Calculated properties

gaseous La(guan)3, guan: N,N'-diisopropyl-2-dimethylamidoguanidinato by PBE0-D3(BJ) -> La-L bond length (L bound through N) 2.519 angstrom, IAO charge on the central La 1.21 e, q(La) of the central atom from Bader analysis 2.17 e
gaseous La(NCO)3 by PBE0-D3(BJ) -> La-L bond length (L bound through N) 2.271 angstrom, IAO charge on the central La 1.42 e, q(La) of the central atom from Bader analysis 2.23 e
gaseous La(NH2)2⁻, singlet, anion of: diamidolanthanum by ωB97X-D3(BJ) -> La–N interatomic distance (central atom to ligand) 2.317 angstrom, θ_N-La-N 115 degrees
gaseous La(Me-amd)3, Me-amd: N,N'-dimethylacetamidinato by PBE0-D3(BJ) -> La-L bond length (L bound through N) 2.507 angstrom, IAO charge on the central La 1.27 e, q(La) of the central atom from Bader analysis 2.20 e